* hydroxylated h-La₂O₃(0001) (10.0 OH nm⁻²), band of the bend of OH bonded to three La (mixed with the bend of OH bonded to two La; the 2nd highest in wavenumber of 3 such; 2 modes per cell) at the reacting site before the step O-H* + MoO2Cl2 → O-MoO2Cl* + HCl, supercell cross-section 1.2 nm²: r²SCAN+rVV10 (remark: such values missed their lab check in r2SCAN+rVV10; one of several forms of this termination) harmonic wavenumber of the band's lowest mode 640 cm-1, harmonic wavenumber of the band's highest mode 670 cm-1, harmonic wavenumber (as seen by a field normal to the surface) 650 cm-1, harmonic wavenumber (as seen by a field parallel to the surface) 643 cm-1
* (101) surface of α-cristobalite SiO₂ with 4.9 Q³ silanols/nm², band of the O-H stretch of weakly hydrogen-bonded OH bonded to Si (2 modes per cell) at the reacting site after the step O-MoCl4* + SiH4 → O-MoHCl3* + SiH3Cl (earlier: MoCl5 binds at O-H and loses Cl as HCl), supercell cross-section 1.6 nm²: r²SCAN+rVV10 (remark: such values missed their lab check in r2SCAN+rVV10; noisy force constants; the product may have lower forms) harmonic wavenumber of the band's lowest mode 3719 cm-1, harmonic wavenumber of the band's highest mode 3753 cm-1
* clean (0001) surface of ruthenium, band of the skeletal bend at N bonded to two C, Ru and Ti (2 modes per cell) at the reacting site after the step Ti(NMe2)4 → Ti(NMe2)3* + NMe2*, supercell cross-section 1.0 nm²: r²SCAN+rVV10 (remark: such values missed their lab check in r2SCAN+rVV10; the product may have lower forms) harmonic wavenumber of the band's lowest mode 451 cm-1, harmonic wavenumber of the band's highest mode 461 cm-1
* clean (111) surface of rhodium, band of the C-H stretch of CH bonded to two C and Ru (5 modes per cell) at the reacting site after the step RuCp2 → Ru(C5H5)* + C5H5*, supercell cross-section 1.0 nm²: r²SCAN+rVV10 (remark: such values missed their lab check in r2SCAN+rVV10; the product may have lower forms) harmonic wavenumber of the band's lowest mode 3211 cm-1, harmonic wavenumber of the band's highest mode 3239 cm-1
* Si(100)-(2×1) with the dangling bond of each dimer atom saturated by H, band of the antisymmetric C-H stretch of CH2 bonded to C and N (3 modes per cell) at the reacting site after the step Si-H* + Hf(NEt2)4 → Si-Hf(NEt2)3* + HNEt2, supercell cross-section 1.2 nm²: r²SCAN+rVV10 (remark: the product may have lower forms) harmonic wavenumber of the band's lowest mode 2953 cm-1, harmonic wavenumber of the band's highest mode 2964 cm-1
* clean (111) surface of iridium, band of the Ir-O stretch of O bonded to Ir and Mo (2 modes per cell) at the reacting site before the step MoO2Cl* → MoO2* + Cl* (earlier: MoO2Cl2 dissociates at its bond to Cl), supercell cross-section 1.0 nm²: r²SCAN+rVV10 (remark: such values missed their lab check in r2SCAN+rVV10) harmonic wavenumber of the band's lowest mode 358 cm-1, harmonic wavenumber of the band's highest mode 391 cm-1